Simulation summary

We ran DFT-HSE06 on the (001) surface of lead(IV) sulfide (PbS₂) (Pnnm, orthorhombic) (10.9 Å thick layer) and found that its calculated minimum vertical band gap is 0.954 eV. When Hg_In in In₂AuNi₂ (P4/mbm, tetragonal) (1 in every 12 substituted) is calculated with r²SCAN+rVV10, the energy of substitution is 0.8 eV. When the (010) surface of HfPd6Zn5 (Cmmm) (6.0 Å film) is calculated with DFT-r2SCAN, the surface energy σ is 1.5 J/m2. We ran DFT-HSE06 on a neutral Si interstitial in SnSi4 (Cm) (30-atom cell) and found that its calculated maximum gap around the Fermi energy is 0.215 eV and its calculated gap between the highest occupied and lowest unoccupied levels is 0.215 eV. We ran PET-OMAD-S (machine-learned potential) on CdAg₂SiS₂Se₂(110) (Fmm2, orthorhombic) (11.3 Å thick layer) and found that its surface energy σ is 0.6 J/m2. When the (010) surface of Fe5Ni (C2/m) (14.6 Å film) is calculated with DFT-PBEsol (remark: not the ground state; doubtful), the mean distance to the closest neighbouring atom is 2.410 Å, the slab thickness d between the centres of the outermost atoms is 13.70 Å and the shortest interatomic distance is 2.393 Å. When Se substituting for S in a sheet of HfS2 (1 in 24) is calculated with DFT-r2SCAN, the ionisation energy is 6.7 eV. When Mo_Bi in La₄GeBiTe₂ (P2/m, monoclinic) (1 in every 4 substituted) is calculated with DFT-r2SCAN, the electronic density of states near the Fermi level (within about 0.4 eV) is 0.209 states/eV per atom. We ran DFT-HSE06 on neutral V_Al in SnAlTi₄C₂ (P6̄m2, hexagonal) (32-atom supercell) and found that its electronic density of states near the Fermi level (within about 0.4 eV) is 0.392 states/eV per atom. We ran DFT-r2SCAN on neutral V_As (site 1 of 6) in ordered In₀.₁₂₅Ga₀.₈₇₅P₀.₂₅As₀.₇₅ (P1, triclinic) (32-atom supercell) and found that its avg. 1NN radial relaxation around the defect (+ outward, − inward) is -0.197 Å and its largest host-atom relaxation distance is 0.825 Å. When oP10-chromium tetraboride(001) (5.7 Å thick layer) is calculated with PBEsol+DMFT, the maximum long-time d-shell magnetic moment in the paramagnetic phase is 0.575 Bohr magnetons, the largest instantaneous d-shell magnetic moment is 1.929 Bohr magnetons and the quasiparticle mass enhancement 1/Z is 1.371. When Au₅Ta(010) (Amm2, orthorhombic) (4.2 Å thick layer) is calculated with PET-OMAD-S (machine-learned potential), the surface energy σ is 1.5 J/m2. We ran PET-OMAD-S (machine-learned potential) on SrCu3Ge2 (C2/m) and found that its heat of formation is -0.3 eV per atom. When Ba_La in LaGe₂TaO₈ (I4̄, tetragonal) (1 in every 4 substituted) is calculated with DFT-r2SCAN (remark: doubtful), the total spin moment per cell is 1 Bohr magnetons and the largest local magnetic moment (spin contribution) is 0.216 Bohr magnetons. We ran vdW-DF2 on AlCuPd₂(100) (I4/mmm, tetragonal) (6.0 Å thick layer) (remark: doubtful: it includes the strain energy of another functional's geometry) and found that its surface energy σ is 1.1 J/m2. When Sn_Sb (site 2 of 4) in ordered Ga₀.₁₂₅Al₀.₈₇₅As₀.₅Sb₀.₅ (R3m, rhombohedral) (1 in every 12 substituted) is calculated with r²SCAN+SOC (remark: doubtful: it includes the strain energy of another functional's geometry), the energy of substitution is 0.9 eV.